At the r2SCAN+rVV10 level, a gain peak (mostly the symmetric stretch of H bonded to Mo and Si) in the infrared difference spectrum (after less before, reacting groups only, field normal to the surface, 20 cm-1 line width) of the step Si2H6 → SiH3* + SiH3* on adsorbate-free Mo(110) (computational cell 1.1 nm² in area) (remark: such values missed their lab check in r2SCAN+rVV10; the product may have lower forms) shows a harmonic wavenumber of 1512 cm-1. According to r2SCAN+rVV10, a C atom (bonded to H and 2 O) of intact adsorbed HCOOH on F/a-HfO2 at 6.7 F atoms nm⁻² (coverage = 0.84/nm2) (remark: one small patch, and a learned potential made the glass; the surface is metastable, as it has a lower form; at best metastable, as a reacted form is lower; a bond of the surface opens) has a length of the C–H bond of 1.09 Å, a smallest bonded C–O distance of 1.25 Å, a longest C–O bond of 1.27 Å and a vertical distance above the highest heavy atom of the adsorbate-free surface of -0.7 Å. According to HSE06-D3//r2SCAN+rVV10, Mo(CO)6/AlN(10-10), clean surface (undissociated, 1.08 molecules/nm²) (remark: not checked against measurements; a bond of the surface opens) has an adsorption energy E_ads (negative = exothermic) of -4.01 eV. At the transition-state theory on r2SCAN+rVV10 level, the etch step F2(g) → F (on a further Si and a further Ge) + F (on a further Si), with the surface's Si-Ge parted (the first reaction of F2 near the Si-Ge dimer bond of (*GeF)(*Si)2SiF) on (2×1) Si0.5Ge0.5(100) with one fluorine atom chemisorbed on each atom of the surface dimers (near the site: one Ge that starts bonded to F at 1.75, Si at 2.40, Si at 2.47 and Ge at 2.44 Å, 1.22 nm² cell) (remark: this method missed its lab check on barriers; another bond may react more easily; one random arrangement of the alloy) shows a log10(r/s⁻¹) for barrier crossing per vacant site from the gas at 1 Torr and 250 °C of 4.2 and a log10(r/s⁻¹) for barrier crossing per vacant site from the gas at 1 Torr and 600 °C of 3.7.